First-principles data

| Compound | Space group | Case | Method | Result |
|---|---|---|---|---|
| Cu2ZnSnS2Se2 | C2, #5 | - | DFT (PBEsol) | wavenumber of the lowest-lying optical phonon at the Brillouin zone centre (negative if imaginary) 62.88 cm^-1 |
| Ba2ZrGeO6 | P4/mmm, #123 | - | DFT (PBEsol) | wavenumber of the lowest-lying optical phonon at the Brillouin zone centre (negative if imaginary) -143.1 cm^-1; mean clamped-ion dielectric constant 5.085; n_∞ (orientational average) 2.255; extraordinary minus ordinary refractive index -0.028 |
| intermetallic CuAg | Pmmn, #59 | - | AM05 | wavenumber of the lowest-lying optical phonon at the Brillouin zone centre (negative if imaginary) 77.44 cm^-1 |
| Ta5V | P4/mmm | +3% uniaxial strain along [110] | HSE06 hybrid DFT | wavenumber of the lowest-lying optical phonon at the Brillouin zone centre (negative if imaginary) 37.57 cm^-1 |
| CsLiZnTe2 | I-4m2 | - | PET-OMat-S (machine-learned potential) | wavenumber of the lowest-lying optical phonon at the Brillouin zone centre (negative if imaginary) 44.55 cm^-1 |
| cadmium mercury zinc sulfide (Cd3Hg2ZnS6) | P3m1, #156 | - | r2SCAN meta-GGA | wavenumber of the lowest-lying optical phonon at the Brillouin zone centre (negative if imaginary) 19.31 cm^-1 |
| intermetallic MoCu4 | R-3m, #166 | cell parameters taken from MoPd4 | DFT (PBEsol) | wavenumber of the lowest-lying optical phonon at the Brillouin zone centre (negative if imaginary) 50.49 cm^-1 |
| intermetallic HfTiAg | P4/nmm, #129 | - | HSE06 hybrid DFT | wavenumber of the lowest-lying optical phonon at the Brillouin zone centre (negative if imaginary) 73.55 cm^-1 |